Calculated properties

Compound; Symmetry; System; Method; Result
Ti2Co; I4/mmm; at 4 GPa; hybrid DFT (HSE06); "density of states within about 0.2 eV of the Fermi level 0.537 states/eV per atom; spin polarisation near the Fermi level 12.58 %; largest spin moment on one atom 1.616 μB"
NiCo2Ge2; No. 160; -1.6% uniaxial strain parallel to [11-20]; r²SCAN+SOC; density of states within about 0.2 eV of the Fermi level 0.489 states/eV per atom
CoNbP; No. 189; -; WC; density of states within about 0.2 eV of the Fermi level 0.774 states/eV per atom
GeSn6C; No. 156; ε_biax = +2.4% in the (0001) plane, all other strains zero; hybrid DFT (HSE06); "density of states within about 0.2 eV of the Fermi level 0.203 states/eV per atom; energy relative to the unstrained cell 11.17 meV/atom; mean in-plane stress, positive in tension 2.512 GPa"
AlZr2Ag; No. 123; in the unit cell of MgZr2Al; r²SCAN+rVV10; "density of states within about 0.2 eV of the Fermi level 0.931 states/eV per atom; mean Fermi velocity 3.853 10⁵ m/s"
Ti3GaC; Cmcm; -; DFT (LDA); density of states within about 0.2 eV of the Fermi level 0.717 states/eV per atom
Cd2Ir3Zr2; No. 166; -; rMS-RPBEl; density of states within about 0.2 eV of the Fermi level 0.505 states/eV per atom
Pd3PtSr2; No. 166; -0.8% equibiaxial strain in (10-10); DFT (PBEsol); "density of states within about 0.2 eV of the Fermi level 0.551 states/eV per atom; energy relative to the unstrained cell 1.356 meV/atom; mean in-plane stress, positive in tension -1.435 GPa"